[r2SCAN] Ni2SbTe2 in P6_3/mmc, #194, (0001) slab, non-spin-polarized: work function = 4.8 eV
[HSE06] UTl6O12 in R-3, #148, temperature: 300: lattice thermal conductivity in its best direction at 300 K by the Boltzmann equation in HSE06 = 1.97 W/(m K), mean lattice thermal conductivity with one isotope of each element at 300 K by the Boltzmann equation in HSE06 = 1.77 W/(m K), share of the heat-carrying phonons' scattering that is by four-phonon collisions at 300 K by the Boltzmann equation in HSE06 = 11.0 %, free path beyond which half of the heat is carried at 300 K by the Boltzmann equation in HSE06 = 4.4 nm, lattice thermal conductivity along a at 300 K by the Boltzmann equation in HSE06 = 1.67 W/(m K), lattice thermal conductivity along b at 300 K by the Boltzmann equation in HSE06 = 1.67 W/(m K)
[r²SCAN+rVV10] IrRh3S6 in P-1, #2, (001) slab (remark: may be polar): surface energy = 1.5 J/m2
[HSE06+D3] Sb2OSeS in C2/m, #12: theoretical least direct gap = 1.43 eV, theoretical band gap with spin-orbit coupling = 1.34 eV, density = 5.80 g/cm³, energy above competing phases = 3 meV/atom
[r2SCAN] Ti3B2N2 in R-3m, #166: shear modulus = 227 GPa, Young's modulus = 535 GPa
[the Bethe-Salpeter equation for an X-ray absorption spectrum (on r²SCAN's bands)] CaP3NOF18 in P3, #143: cross-section at the first peak of the O K edge by the Bethe-Salpeter equation = 9.98 Mb
[HSE06] BaGeSe2 in Cc: theoretical band gap = 2.3 eV
[r²SCAN+rVV10] Y3SrTe4 in P6_3mc, #186: density = 5.83 g/cm³, energy above competing phases = 29 meV/atom, cohesive energy = 4.77 eV/atom, states at Fermi level = 0.53 per eV per atom
[r2SCAN] Mg4CaO5 in R-3m, #166: density = 3.58 g/cm³, energy above competing phases = 65 meV/atom, cohesive energy = 5.28 eV/atom
[r2SCAN] SnRhRu3Sc3 in R-3m, #166, (11-20) slab: surface energy = 2.0 J/m2
[r2SCAN] Au5W2Ta3Mg4 in P4/mmm, #123: bulk modulus = 131 GPa
[HSE06] Cu3Hg2Ga3Si4Te16 in P-4: volume = 31 Å³/atom
[vdW-DF3-opt2] Cs2LaS2 in R-3m: net moment = 0.0 μB/atom
[HSE06] LiBO2 in I-42d, temperature: 300: lattice thermal conductivity in its best direction at 300 K by the Boltzmann equation in HSE06 = 38.33 W/(m K), mean lattice thermal conductivity with one isotope of each element at 300 K by the Boltzmann equation in HSE06 = 38.08 W/(m K), share of the heat-carrying phonons' scattering that is by four-phonon collisions at 300 K by the Boltzmann equation in HSE06 = 3.9 %, free path beyond which half of the heat is carried at 300 K by the Boltzmann equation in HSE06 = 73.6 nm, lattice thermal conductivity along a at 300 K by the Boltzmann equation in HSE06 = 35.98 W/(m K), lattice thermal conductivity along b at 300 K by the Boltzmann equation in HSE06 = 35.98 W/(m K)
[r2SCAN] FeB-type HfSi in Pnma: bulk modulus = 159 GPa
[r²SCAN+rVV10] NdClF2 in R-3m: lattice thermal conductivity along a at 300 K by the Boltzmann equation in r2SCAN = 2.74 W/(m K), lattice thermal conductivity along b at 300 K by the Boltzmann equation in r2SCAN = 2.74 W/(m K), lattice thermal conductivity along c at 300 K by the Boltzmann equation in r2SCAN = 1.13 W/(m K), free path beyond which half of the heat is carried at 300 K by the Boltzmann equation in r2SCAN = 31.8 nm, mean lattice thermal conductivity with one isotope of each element at 300 K by the Boltzmann equation in r2SCAN = 2.21 W/(m K), share of the heat-carrying phonons' scattering that is by four-phonon collisions at 300 K by the Boltzmann equation in r2SCAN = 10.9 %
[r2SCAN] aluminum oxide in P-3m1, #164: shear modulus = 80 GPa, Young's modulus = 209 GPa; vs experiment: Al2O3 (phase not stated): shear modulus = 148 GPa (ceramic); Al2O3 (α, R-3c): Young's modulus = 380 GPa
[r2SCAN] ScTi3B6C in R3m: phonon-limited resistivity at 300 K = 11 μΩ cm
[r²SCANh] SnZn2GeN4 in Pmn2_1, #31: volume = 12 Å³/atom
[HSE06] zircon-type cerium(IV) silicate: theoretical least direct gap = 3.39 eV, theoretical band gap with spin-orbit coupling = 3.24 eV, density = 5.14 g/cm³, energy above competing phases = 23 meV/atom
[strained cells' levels (r²SCAN, without spin-orbit coupling)] AgCuAsP3 in P2_1/c, #14: holes' deformation potential = 2.7 eV
[r2SCAN] PtFeSb6 in C2/m, #12: volume = 25 Å³/atom
[r2SCAN] CoFeB in Fmmm, #69, (311) slab: surface energy = 2.6 J/m2
[r²SCAN+rVV10] BiGeTe3 in Cmc2_1, #36: shear modulus = 13 GPa, Young's modulus = 32 GPa